DFT results

Calculations on an ordered monolayer of the thiol C6H6S (R-SH → RS* + ½ H2, R = phenyl) on bare Cu(100) (4.51 molecules per nm², 2 per cell) with rev-vdW-DF2 (remark: this kind of calculation missed its lab check; without the metal adatoms that real thiolates bind; such tilts were far too large) yield an average chain tilt angle with respect to the surface normal of 15.5 °.
Calculations on an ordered monolayer of the alcohol C4H10O (R-OH → RO* + H*, R = butyl, H* on a surface anion) on bare α-Al2O3(0001) (3.41 molecules per nm², 2 per cell) with rev-vdW-DF2 (remark: this kind of calculation missed its lab check; such tilts were far too large; protons moved, so the layer isn't quite the equation's product; a surface atom has sunk, which raises the work function, and another form may be as low) yield an average chain tilt angle with respect to the surface normal of 70.5 °.